Computed values

| Formula | Symmetry | Case | Theory | Remark | Result |
|---|---|---|---|---|---|
| Ga$_{2}$NP | R3m | neutral Li at an interstitial site, 28-atom cell | optB88-vdW | - | density of electronic states g(E) within roughly 0.4 eV on either side of the Fermi level 0.082 states/eV per atom |
| ordered Hf$_{0.5}$Zr$_{0.5}$SeTe | P3m1 | neutral Li at an interstitial site, 24-atom cell | PBE+D3(BJ) | - | density of electronic states g(E) within roughly 0.4 eV on either side of the Fermi level 0.275 states/eV per atom |
| ordered Ta$_{0.75}$Nb$_{0.25}$SiC$_{2}$ | P3m1 | - | r²SCAN | - | density of electronic states g(E) within roughly 0.4 eV on either side of the Fermi level 0.219 states/eV per atom |
| fluorite-type Sn$_{2}$Pt | - | - | PBE | - | density of electronic states g(E) within roughly 0.4 eV on either side of the Fermi level 0.372 states/eV per atom |
| dhcp Al | P6$_{3}$/mmc | substitutional Ge (site 1 of 2), under +2% of biaxial strain in the (0001) plane, 1 in 36 | PBE | - | density of electronic states g(E) within roughly 0.4 eV on either side of the Fermi level 0.413 states/eV per atom |
| Cr3Si | Pm-3n | Nb substituting for Cr, 16.7% Nb | LDA (VWN) | - | density of electronic states g(E) within roughly 0.4 eV on either side of the Fermi level 0.658 states/eV per atom |
| Ta3W3N4 | P4mm | - | PBEsol | - | density of electronic states g(E) within roughly 0.4 eV on either side of the Fermi level 0.302 states/eV per atom |
| Al$_{2}$CuRu | P4/mmm | Cd substitutional on Al, 1 in 16 | PBEsol | - | density of electronic states g(E) within roughly 0.4 eV on either side of the Fermi level 0.389 states/eV per atom |
| NbTi$_{2}$N$_{3}$ | I4/mmm | - | LDA | - | density of electronic states g(E) within roughly 0.4 eV on either side of the Fermi level 0.422 states/eV per atom |
| RhCo3Ni4Al8 | P4/mmm | - | PBE | - | density of electronic states g(E) within roughly 0.4 eV on either side of the Fermi level 0.513 states/eV per atom |
| D03 W$_{3}$Ta | - | - | PBEsol | - | density of electronic states g(E) within roughly 0.4 eV on either side of the Fermi level 0.395 states/eV per atom |
| La2AuAgAl6 | P4mm | - | PBE+D3(BJ) | - | density of electronic states g(E) within roughly 0.4 eV on either side of the Fermi level 0.286 states/eV per atom |
| PdPb2 | I4/mcm | Pt substituting for Pd, 25% Pt | r²SCAN | - | density of electronic states g(E) within roughly 0.4 eV on either side of the Fermi level 0.453 states/eV per atom |
| CrTi$_{2}$N$_{3}$ | P$\bar{3}$m1 | W substitutional on Ti, 25% W | WC | - | density of electronic states g(E) within roughly 0.4 eV on either side of the Fermi level 0.477 states/eV per atom; degree of spin polarisation around E$_{F}$ -0.87 %; net spin magnetic moment per cell 4.34 μ_B; max. atomic spin moment m$_{s}$ 2.200 μ_B |
| LuCu5 | F-43m | neutral Cu vacancy (6-fold site), 24-atom cell | r²SCAN | - | density of electronic states g(E) within roughly 0.4 eV on either side of the Fermi level 0.457 states/eV per atom |
| Nb$_{2}$VCN$_{2}$ | P$\bar{6}$m2 | - | LDA | - | density of electronic states g(E) within roughly 0.4 eV on either side of the Fermi level 0.432 states/eV per atom |
| Co$_{2}$VTiSi$_{2}$ | Pmn2$_{1}$ | - | PBEsol | - | density of electronic states g(E) within roughly 0.4 eV on either side of the Fermi level 0.801 states/eV per atom |
| WTaS$_{2}$Se$_{2}$ | P3m1 | N substitutional on S (next to 3 Ta), 1 in 8 | LDA | doubtful | density of electronic states g(E) within roughly 0.4 eV on either side of the Fermi level 0.344 states/eV per atom |
| Mo$_{3}$VN$_{4}$ | P$\bar{3}$m1 | neutral antisite Mo on the vanadium sublattice, 32-atom cell | RPBE | - | density of electronic states g(E) within roughly 0.4 eV on either side of the Fermi level 0.408 states/eV per atom |
| ZnMn | Pm$\bar{3}$m | Ga substitutional on Zn, 6.25% Ga | PBEsol | - | density of electronic states g(E) within roughly 0.4 eV on either side of the Fermi level 0.597 states/eV per atom; degree of spin polarisation around E$_{F}$ -41.69 %; net spin magnetic moment per cell 43.86 μ_B; max. atomic spin moment m$_{s}$ 2.749 μ_B |
| OsZrP | P$\bar{6}$2m | Ta substitutional on Zr, 11.1% Ta | r²SCAN | - | density of electronic states g(E) within roughly 0.4 eV on either side of the Fermi level 0.351 states/eV per atom |
| Sn4P3 | R-3m | As substituting for P (site 1 of 2), 1 in 12 | PBEsol | doubtful | density of electronic states g(E) within roughly 0.4 eV on either side of the Fermi level 0.325 states/eV per atom |
| V$_{2}$Zr | I4$_{1}$/amd | Hf substitutional on Zr, under +2.4% of biaxial strain in the (001) plane, 1 in 8 | PBEsol | - | density of electronic states g(E) within roughly 0.4 eV on either side of the Fermi level 1.797 states/eV per atom |
| Ga$_{2}$InScSe$_{6}$ | P$\bar{3}$m1 | neutral Se-site vacancy (next to 1 Ga and 3 In), 40-atom cell | r²SCAN | - | density of electronic states g(E) within roughly 0.4 eV on either side of the Fermi level 0.273 states/eV per atom |
| Ni$_{9}$PtFe$_{2}$ | Cmmm | Al substitutional on Ni (site 4 of 4), 5.56% Al | PBEsol | - | density of electronic states g(E) within roughly 0.4 eV on either side of the Fermi level 1.075 states/eV per atom; degree of spin polarisation around E$_{F}$ -44.56 %; net spin magnetic moment per cell 20.73 μ_B; max. atomic spin moment m$_{s}$ 2.748 μ_B |
| AlB2-type MoB$_{2}$ | - | - | LAK | - | density of electronic states g(E) within roughly 0.4 eV on either side of the Fermi level 0.494 states/eV per atom |
| Sn7Si5 | P3m1 | - | PBEsol | - | density of electronic states g(E) within roughly 0.4 eV on either side of the Fermi level 0.201 states/eV per atom |
| ordered Ga$_{0.5}$Al$_{0.5}$P$_{0.5}$Sb$_{0.5}$ | R3m | Ge substitutional on Ga, 1 in 7 | PBEsol | - | density of electronic states g(E) within roughly 0.4 eV on either side of the Fermi level 0.145 states/eV per atom |
| IrRu$_{3}$O$_{8}$ | C2/m | neutral Ru-site vacancy (site 2 of 2), 24-atom cell | r²SCAN | - | density of electronic states g(E) within roughly 0.4 eV on either side of the Fermi level 0.580 states/eV per atom |
| TaCrSe$_{4}$ | P$\bar{6}$m2 | neutral Ta-site vacancy, 24-atom cell | PBEsol | doubtful | density of electronic states g(E) within roughly 0.4 eV on either side of the Fermi level 0.377 states/eV per atom |
| CoPdNi | P3m1 | - | LDA | - | density of electronic states g(E) within roughly 0.4 eV on either side of the Fermi level 1.199 states/eV per atom; degree of spin polarisation around E$_{F}$ -65.42 %; max. atomic spin moment m$_{s}$ 1.850 μ_B |
| Os$_{2}$CsO$_{6}$ | I4$_{1}$/amd | - | SCAN | doubtful: the average over energy may be far from the value at the Fermi level itself, and can even change the other way | density of electronic states g(E) within roughly 0.4 eV on either side of the Fermi level 0.588 states/eV per atom |